DFT results

Within rev-vdW-DF2 with spin-orbit coupling, an antiparallel bilayer of CdI2-type ZnBr2 on ZrS2 with AbC AcB stacking (site order bottom to top, uppercase = anion, coherently strained layers) (remark: not checked against measurements) is found to have an absolute Γ-point VBM position (referenced to the vacuum above) of -6.499 eV, a share of the VBM partial charge density in layer 1 from the bottom of 99 %, a share of the VBM partial charge density in layer 2 from the bottom of 1 %, a M-valley conduction band edge E_c relative to the vacuum level on the upper side of -5.331 eV, a fraction of the CBM state localized on layer 1 from the bottom of 99 % and a fraction of the CBM state localized on layer 2 from the bottom of 1 %.

Within rev-vdW-DF2, a bilayer of GaSe-type GaInS2 (S-In-Ga-S from the bottom) on SnS2 in AbC AbbA stacking (site order bottom to top, uppercase = anion, coherently strained layers) (remark: not checked against measurements) is found to have a vacuum-aligned VBM (upper-side vacuum) of -6.244 eV and an E_C − E_vac,top of -5.108 eV.

a parallel bilayer of GaSe-type AlSe on HfSe2 in AbC AbbA stacking (sites lettered from the bottom, anions in capitals, strained to a common lattice) was studied in r2SCAN+rVV10 (remark: not checked against measurements), where its absolute Γ-point VBM position (referenced to the vacuum above) equals -5.817 eV, its share of the VBM partial charge density in layer 1 from the bottom equals 100 %, its share of the VBM partial charge density in layer 2 from the bottom equals 0.00 %, its M-valley conduction band edge E_c relative to the vacuum level on the upper side equals -4.899 eV, its fraction of the CBM state localized on layer 1 from the bottom equals 99 % and its fraction of the CBM state localized on layer 2 from the bottom equals 1 %.

Within r2SCAN+rVV10, an antiparallel bilayer of H-WTe2 on HfS2 in AbC AcA stacking (site order bottom to top, uppercase = anion, coherently strained layers) (remark: not checked against measurements; rough, as the gap is nearly or fully closed) is found to have a vacuum-aligned VBM at K (upper-side vacuum) of -4.934 eV, a share of the VBM partial charge density in layer 1 from the bottom of 0.00 %, a share of the VBM partial charge density in layer 2 from the bottom of 100 %, a M-valley conduction band edge E_c relative to the vacuum level on the upper side of -4.921 eV, a fraction of the CBM state localized on layer 1 from the bottom of 99 % and a fraction of the CBM state localized on layer 2 from the bottom of 1 %.